## LiAl3 (Cmmm)
r²SCAN results
density: 2.263 g/cm³
mean distance to the nearest neighbour: 2.785 Å
lattice constant a: 5.571 Å
lattice constant b: 8.122 Å
lattice constant c: 2.850 Å
mean distance from the Li site to its 12 nearest neighbours: 2.836 Å

## hexagonal Sc3In (P63/mmc)
r²SCAN results
density: 4.464 g/cm³
mean distance to the nearest neighbour: 3.173 Å
lattice constant a: 6.437 Å
lattice constant c: 5.177 Å
mean distance from the Sc site to its 12 nearest neighbours: 3.205 Å
experiment: density = 4.38 g/cm³ (hexagonal), a = 6.421 Å (Ni3Sn type)

## tetragonal CoCuAl$_{2}$ (P4/mmm)
r²SCAN results
density: 6.046 g/cm³
mean distance to the nearest neighbour: 2.506 Å
lattice constant a: 4.070 Å
lattice constant c: 2.926 Å
mean distance from the Co site to its 12 nearest neighbours: 2.630 Å

## rhombohedral Ga$_{3}$B$_{2}$NAs$_{4}$ (R3m)
r²SCAN results
density: 5.425 g/cm³
mean distance to the nearest neighbour: 2.096 Å
lattice constant a: 3.592 Å
lattice constant c: 44.73 Å

## tetragonal CaPt$_{3}$P (P4mm)
GGA-PBEsol results
density: 12.71 g/cm³
mean distance to the nearest neighbour: 2.407 Å
lattice constant a: 3.982 Å
lattice constant c: 5.408 Å
mean distance from the Ca site to its 16 nearest neighbours: 3.199 Å

## trigonal Ge$_{3}$Ga$_{3}$Sb$_{3}$SeS$_{2}$ (P31m)
r2SCAN+D3(BJ) results
density: 4.923 g/cm³
mean distance to the nearest neighbour: 2.465 Å
lattice constant a: 6.762 Å
lattice constant c: 7.968 Å
mean distance from Se to its 3 nearest neighbours: 2.527 Å
mean distance from S to its 3 nearest neighbours: 2.406 Å

## tetragonal Hf$_{2}$SnAs$_{3}$ (P$\bar{4}$m2)
r²SCAN results
density: 9.633 g/cm³
mean distance to the nearest neighbour: 2.751 Å
lattice constant a: 3.809 Å
lattice constant c: 8.323 Å
mean distance from the Sn site to its 8 nearest neighbours: 2.860 Å

## Sc3CPb (Pm-3m)
GGA-PBEsol results
density: 6.411 g/cm³
mean distance to the nearest neighbour: 2.442 Å
lattice constant a: 4.510 Å
mean distance from the C site to its 6 nearest neighbours: 2.255 Å
experiment: a = 4.528 Å (cubic antiperovskite)

## monoclinic K$_{2}$CdThTe$_{4}$ (P2/m)
r²SCAN results
density: 5.289 g/cm³
mean distance to the nearest neighbour: 3.188 Å
lattice constant a: 7.902 Å
lattice constant b: 4.530 Å
lattice constant c: 8.655 Å
β of the conventional cell: 109.0 °

## monoclinic Mg$_{2}$Hg$_{4}$SeS$_{5}$ (Cm)
HSE results
density: 5.948 g/cm³
mean distance to the nearest neighbour: 2.498 Å
lattice constant a: 7.192 Å
lattice constant b: 12.44 Å
lattice constant c: 7.192 Å
β of the conventional cell: 109.0 °

## SrAg2O2 (I41/amd)
HSE results
density: 6.545 g/cm³
mean distance to the nearest neighbour: 2.149 Å
lattice constant a: 5.697 Å
lattice constant c: 10.48 Å
mean distance from the Ag site to its 2 nearest neighbours: 2.083 Å

## Al2In2NAsSb2 (Fmm2)
r²SCAN results
density: 5.232 g/cm³
mean distance to the nearest neighbour: 2.272 Å
lattice constant a: 8.156 Å
lattice constant b: 8.355 Å
lattice constant c: 11.48 Å
mean distance from the N site to its 4 nearest neighbours: 2.090 Å

## Zn4SeTe3 (R-3m)
GGA-PBEsol results
density: 6.970 g/cm³
mean distance to the nearest neighbour: 2.755 Å
lattice constant a: 3.907 Å
lattice constant c: 39.10 Å
mean distance from the Zn site to its 6 nearest neighbours: 2.784 Å

## tetragonal AuCuSb$_{2}$Se$_{4}$ (I$\bar{4}$)
r²SCAN results
density: 5.951 g/cm³
mean distance to the nearest neighbour: 2.539 Å
lattice constant a: 6.014 Å
lattice constant c: 12.65 Å
mean distance from the Sb site to its 4 nearest neighbours: 2.793 Å

## orthorhombic Ge$_{2}$C (Imm2)
r²SCAN results
density: 5.809 g/cm³
mean distance to the nearest neighbour: 2.063 Å
lattice constant a: 3.466 Å
lattice constant b: 10.47 Å
lattice constant c: 4.953 Å
mean distance from the C site to its 4 nearest neighbours: 2.040 Å

## rhombohedral ordered Cd$_{0.2}$Hg$_{0.4}$Zn$_{0.4}$S (R3m)
r²SCAN results
density: 5.765 g/cm³
mean distance to the nearest neighbour: 2.420 Å
lattice constant a: 4.008 Å
lattice constant c: 49.98 Å
mean distance from the Cd site to its 4 nearest neighbours: 2.513 Å

## tetragonal Cu$_{3}$MoAs$_{2}$ (P$\bar{4}$m2)
r²SCAN results
density: 8.248 g/cm³
mean distance to the nearest neighbour: 2.459 Å
lattice constant a: 3.801 Å
lattice constant c: 6.082 Å
mean distance from the Mo site to its 12 nearest neighbours: 2.659 Å

## monoclinic Li$_{2}$GaScO$_{4}$ (P2/m)
r²SCAN results
density: 4.224 g/cm³
mean distance to the nearest neighbour: 2.067 Å
lattice constant a: 5.163 Å
lattice constant b: 3.007 Å
lattice constant c: 5.175 Å
β of the conventional cell: 109.6 °

## hexagonal Cd$_{2}$MnS$_{3}$ (P6$_{3}$mc)
HSE results
remark: not the ground state
density: 4.237 g/cm³
mean distance to the nearest neighbour: 2.497 Å
lattice constant a: 4.124 Å
lattice constant c: 20.01 Å
mean distance from the Mn site to its 4 nearest neighbours: 2.475 Å

## tetragonal Ag$_{2}$AuIn (P4/mmm)
r²SCAN results
density: 11.92 g/cm³
mean distance to the nearest neighbour: 2.909 Å
lattice constant a: 4.115 Å
lattice constant c: 4.340 Å
mean distance from the Ag site to its 12 nearest neighbours: 2.963 Å

## monoclinic Fr$_{3}$Cs$_{3}$H$_{2}$Cl$_{4}$ (C2/m)
r²SCAN results
density: 4.093 g/cm³
mean distance to the nearest neighbour: 3.403 Å
lattice constant a: 25.43 Å
lattice constant b: 4.863 Å
lattice constant c: 8.424 Å
β of the conventional cell: 109.3 °

## orthorhombic Mn$_{3}$Mo (Immm)
r²SCAN results
remark: doubtful
density: 7.531 g/cm³
mean distance to the nearest neighbour: 2.599 Å
lattice constant a: 3.217 Å
lattice constant b: 4.190 Å
lattice constant c: 8.531 Å
mean distance from the Mn site to its first shell of neighbours: 2.779 Å

## monoclinic Sr$_{4}$CaCdO$_{6}$ (C2/m)
HSE results
density: 5.257 g/cm³
mean distance to the nearest neighbour: 2.484 Å
lattice constant a: 18.35 Å
lattice constant b: 3.553 Å
lattice constant c: 6.154 Å
β of the conventional cell: 109.4 °

## cubic MgMn$_{4}$Sn (F$\bar{4}$3m)
r²SCAN results
density: 7.654 g/cm³
mean distance to the nearest neighbour: 2.541 Å
lattice constant a: 6.803 Å
mean distance from the Mn site to its 6 nearest neighbours: 2.405 Å

## tetragonal Ta$_{2}$NbPt (P4/mmm)
r²SCAN results
density: 15.79 g/cm³
mean distance to the nearest neighbour: 2.816 Å
lattice constant a: 4.451 Å
lattice constant c: 3.450 Å
mean distance from the Pt site to its 8 nearest neighbours: 2.816 Å

## rhombohedral KFeF$_{6}$ (R$\bar{3}$m)
HSE results
density: 2.906 g/cm³
mean distance to the nearest neighbour: 1.893 Å
lattice constant a: 7.547 Å
lattice constant c: 7.260 Å
mean distance from the K site to its 12 nearest neighbours: 2.960 Å

## monoclinic BaNaAuF$_{6}$ (C2)
r²SCAN results
density: 5.081 g/cm³
mean distance to the nearest neighbour: 2.088 Å
lattice constant a: 7.669 Å
lattice constant b: 5.953 Å
lattice constant c: 7.753 Å
β of the conventional cell: 119.5 °

## orthorhombic LiMg$_{2}$Ir$_{3}$Ni$_{3}$Ga$_{3}$ (Imm2)
r²SCAN results
density: 10.86 g/cm³
mean distance to the nearest neighbour: 2.534 Å
lattice constant a: 4.186 Å
lattice constant b: 12.55 Å
lattice constant c: 5.925 Å
mean distance from Mg to its 8 nearest neighbours: 2.584 Å

## cubic LaNi$_{4}$Cu (F$\bar{4}$3m)
r²SCAN results
density: 8.649 g/cm³
mean distance to the nearest neighbour: 2.577 Å
lattice constant a: 6.950 Å
mean distance from the La site to its 16 nearest neighbours: 2.916 Å

## orthorhombic YZn$_{3}$Ni$_{2}$ (Cmmm)
r²SCAN results
density: 7.389 g/cm³
mean distance to the nearest neighbour: 2.535 Å
lattice constant a: 5.112 Å
lattice constant b: 8.907 Å
lattice constant c: 3.972 Å
mean distance from the Ni site to its 8 nearest neighbours: 2.505 Å

## hexagonal CdSe (P6$_{3}$/mmc)
r²SCAN results
density: 6.825 g/cm³
mean distance to the nearest neighbour: 2.856 Å
lattice constant a: 4.018 Å
lattice constant c: 6.663 Å
mean distance from the Cd site to its 6 nearest neighbours: 2.856 Å
experiment: CdSe (P63mc): density = 5.74 g/cm³ (300 K)

## trigonal HfSnS$_{2}$Te$_{2}$ (P3m1)
rVV10 results
density: 6.128 g/cm³
mean distance to the nearest neighbour: 2.797 Å
lattice constant a: 3.715 Å
lattice constant c: 13.98 Å
mean distance from the Sn site to its 6 nearest neighbours: 3.040 Å